Simulation summary

HSE06+D3(BJ) gives ordered In0.5Ga0.5At3 in C2, No. 5 an incompressibility of 18 GPa.
PBEsol gives HfPb2GeO8 in Cmm2, No. 35 (remark: without LO-TO splitting) an ω_max(Γ) of 732 cm-1.